First-principles data

formula	symmetry	case	method	remark	result
3C-SiC	F-43m	Ga-for-C substitution	DFT-r2SCAN	the spin is unsure	number of singly occupied orbitals in the 0 charge state 1; number of singly occupied orbitals in the -1 charge state 0.0; μ_Ga in the PAW sphere at defect charge state q = 0 0.22 Bohr magnetons
beta-Ga2O3	-	N-for-O substitution, 4i Wyckoff site, 3 Ga neighbours, mean distance 1.87 Å	DFT-r2SCAN	-	number of singly occupied orbitals in the +1 charge state 0.0; number of singly occupied orbitals in the 0 charge state 1; number of singly occupied orbitals in the -1 charge state 0.0; μ_N in the PAW sphere at defect charge state q = 0 0.60 Bohr magnetons